DFT results

With r2SCAN, we obtain for the hafnium(IV) nitride(100) surface (I4/mmm, no. 139) an adsorption energy E_ads of H at the r2SCAN level of -1.49 eV, an adsorption energy E_ads of Cl at the r2SCAN level of -1.22 eV and a hydrogen adsorption energy minus chlorine adsorption energy with the r2SCAN meta-GGA functional of -0.27 eV. With r2SCAN, we obtain for the CeNiAl(11-21) surface (P-62m, no. 189) an adsorption energy E_ads of H at the r2SCAN level of -0.72 eV, a DFT-r2SCAN CH3 adsorption energy of -0.08 eV and a r2SCAN adsorption energy of H relative to that of CH3 of -0.64 eV. With r2SCAN, we obtain for the SmAg2Si2(112) surface (I4/mmm, no. 139) an adsorption energy E_ads of H at the r2SCAN level of -0.38 eV, a DFT-r2SCAN OOH adsorption energy of 2.27 eV and a r2SCAN adsorption energy of H relative to that of OOH of -2.65 eV. With r2SCAN, we obtain for the (010) surface of Cu2GeTe3 (Imm2) (slab: large) an adsorption energy E_ads of H at the r2SCAN level of 0.62 eV, a DFT-r2SCAN CH3 adsorption energy of 1.22 eV and a r2SCAN adsorption energy of H relative to that of CH3 of -0.60 eV. Calculations on Pd4Se (P-421c) with r2SCAN yield an adsorption energy E_ads of H at the r2SCAN level of -0.60 eV, a DFT-r2SCAN CO adsorption energy of -2.02 eV and a r2SCAN adsorption energy of H relative to that of CO of 1.42 eV. Calculations on Hf5TiN6 (C2/m) (slab: large) with r2SCAN yield an adsorption energy E_ads of H at the r2SCAN level of -0.70 eV, an adsorption energy E_ads of N at the r2SCAN level of -0.07 eV and a hydrogen adsorption energy minus nitrogen adsorption energy with the r2SCAN meta-GGA functional of -0.622 eV. With r2SCAN, we obtain for the NiPdSi2(011) surface (P21/m, no. 11) (slab: large) an adsorption energy E_ads of H at the r2SCAN level of -0.74 eV, an adsorption energy E_ads of S at the r2SCAN level of -1.044 eV and a hydrogen adsorption energy minus sulfur adsorption energy with the r2SCAN meta-GGA functional of 0.30 eV. Calculations on the Zr2V3Ru(10-10) surface (P63/mmc, no. 194) with r2SCAN yield an adsorption energy E_ads of H at the r2SCAN level of -1.194 eV. With r2SCAN, we obtain for the Ag3Cd(112) surface (I4/mmm, no. 139) an adsorption energy E_ads of H at the r2SCAN level of 0.08 eV, an adsorption energy E_ads of S at the r2SCAN level of -0.63 eV and a hydrogen adsorption energy minus sulfur adsorption energy with the r2SCAN meta-GGA functional of 0.71 eV. Calculations on the Ti6C5(131) surface (C2/m, no. 12) (slab: large) with r2SCAN yield an adsorption energy E_ads of H at the r2SCAN level of -1.216 eV. With r2SCAN, we obtain for the Zr5Sb4(10-10) surface (P63/mcm, no. 193) an adsorption energy E_ads of H at the r2SCAN level of -1.35 eV. Calculations on the Ta5Ga2C3(01-12) surface (R-3m, no. 166) with r2SCAN yield an adsorption energy E_ads of H at the r2SCAN level of -0.249 eV. Calculations on the Ti2GaSb3(001) surface (P-4m2, no. 115) with r2SCAN yield an adsorption energy E_ads of H at the r2SCAN level of -0.02 eV, a DFT-r2SCAN OH adsorption energy of 0.155 eV and a r2SCAN adsorption energy of H relative to that of OH of -0.17 eV. Calculations on the PrCo2P2(001) surface (I4/mmm, no. 139) with r2SCAN yield an adsorption energy E_ads of H at the r2SCAN level of -0.66 eV. With r2SCAN, we obtain for half-Heusler titanium cobalt antimonide (remark: −0.90 eV on another face) an adsorption energy E_ads of H at the r2SCAN level of -1.14 eV. Calculations on the TaRu3(0001) surface (P-6m2, no. 187) with r2SCAN yield an adsorption energy E_ads of H at the r2SCAN level of -0.76 eV, a DFT-r2SCAN OH adsorption energy of -0.425 eV and a r2SCAN adsorption energy of H relative to that of OH of -0.34 eV. With r2SCAN, we obtain for the TbIrSn(11-21) surface (P-62m, no. 189) (slab: large) an adsorption energy E_ads of H at the r2SCAN level of -0.81 eV. With r2SCAN, we obtain for the (114) surface of Cr3Pt12Al (P4/mmm) an adsorption energy E_ads of H at the r2SCAN level of -0.71 eV, a DFT-r2SCAN OOH adsorption energy of 3.275 eV and a r2SCAN adsorption energy of H relative to that of OOH of -3.99 eV. Calculations on the SrNi10Sb6(100) surface (Pnma, no. 62) with r2SCAN yield an adsorption energy E_ads of H at the r2SCAN level of -0.559 eV. With r2SCAN, we obtain for the (001) surface of SrNiGe (Pnma) (slab: large) an adsorption energy E_ads of H at the r2SCAN level of -0.29 eV, a DFT-r2SCAN CO adsorption energy of -0.56 eV and a r2SCAN adsorption energy of H relative to that of CO of 0.27 eV. Calculations on the Ni4SiP(114) surface (Pnma, no. 62) with r2SCAN yield an adsorption energy E_ads of H at the r2SCAN level of -0.68 eV, an adsorption energy E_ads of N at the r2SCAN level of -0.03 eV and a hydrogen adsorption energy minus nitrogen adsorption energy with the r2SCAN meta-GGA functional of -0.654 eV. Calculations on the Zr3O(11-26) surface (R32, no. 155) with r2SCAN yield an adsorption energy E_ads of H at the r2SCAN level of -1.40 eV. Calculations on the MnNi5P(001) surface (P4/mmm, no. 123) with r2SCAN yield an adsorption energy E_ads of H at the r2SCAN level of -0.59 eV, an adsorption energy E_ads of O at the r2SCAN level of -0.02 eV and a hydrogen adsorption energy minus oxygen adsorption energy with the r2SCAN meta-GGA functional of -0.57 eV. With r2SCAN, we obtain for the MnNi7(111) surface (Fm-3m, no. 225) an adsorption energy E_ads of H at the r2SCAN level of -0.66 eV, an adsorption energy E_ads of Cl at the r2SCAN level of -1.61 eV and a hydrogen adsorption energy minus chlorine adsorption energy with the r2SCAN meta-GGA functional of 0.95 eV. Calculations on the SrCu4As2(10-14) surface (R-3m, no. 166) with r2SCAN yield an adsorption energy E_ads of H at the r2SCAN level of -0.32 eV, a DFT-r2SCAN CH3 adsorption energy of 0.64 eV and a r2SCAN adsorption energy of H relative to that of CH3 of -0.96 eV. Calculations on the (130) surface of CaIrO3 (Cmcm) (slab: large) with r2SCAN yield an adsorption energy E_ads of H at the r2SCAN level of -0.87 eV, a DFT-r2SCAN CH3 adsorption energy of -0.08 eV and a r2SCAN adsorption energy of H relative to that of CH3 of -0.79 eV. With r2SCAN, we obtain for the (001) surface of Dy5Zn3 (P4/mmm) an adsorption energy E_ads of H at the r2SCAN level of -0.78 eV. Calculations on the Mn4N3(110) surface (P4/mmm, no. 123) (slab: large) with r2SCAN yield an adsorption energy E_ads of H at the r2SCAN level of -0.10 eV, an adsorption energy E_ads of N at the r2SCAN level of -1.18 eV and a hydrogen adsorption energy minus nitrogen adsorption energy with the r2SCAN meta-GGA functional of 1.08 eV. With r2SCAN, we obtain for the NiAs-type RhBi(10-10) surface (slab: large) an adsorption energy E_ads of H at the r2SCAN level of -0.53 eV, an adsorption energy E_ads of S at the r2SCAN level of -0.78 eV and a hydrogen adsorption energy minus sulfur adsorption energy with the r2SCAN meta-GGA functional of 0.25 eV. With r2SCAN, we obtain for the GdPd2Ga(101) surface (Pnma, no. 62) an adsorption energy E_ads of H at the r2SCAN level of -0.61 eV, a DFT-r2SCAN CO adsorption energy of -1.459 eV and a r2SCAN adsorption energy of H relative to that of CO of 0.85 eV. Calculations on the (31-1) surface of Ho2Mo2C3 (C2/m) with r2SCAN yield an adsorption energy E_ads of H at the r2SCAN level of -1.13 eV, a DFT-r2SCAN OH adsorption energy of -2.432 eV and a r2SCAN adsorption energy of H relative to that of OH of 1.30 eV. Calculations on the L10 NiCu(101) surface with r2SCAN yield an adsorption energy E_ads of H at the r2SCAN level of -0.559 eV, a DFT-r2SCAN CO adsorption energy of -2.01 eV and a r2SCAN adsorption energy of H relative to that of CO of 1.45 eV.